compound  symmetry  case  functional  remark  change in rigid work of separation per C atom relative to the pure crystal [eV]  ideal cleavage strength (rigid separation) [GPa]  relative change in peak traction with respect to the pure crystal [%]
Si  #227  cleavage through a sheet of C on Si sites in the (111) plane, carbon sheet concentration 1.95/nm², equivalent to 1 in every 4 primitive planar cells, neutral supercell, split at an interlayer distance of 2.36 Å  r2SCAN meta-GGA  not checked against measurements  0.34  23.6  6.1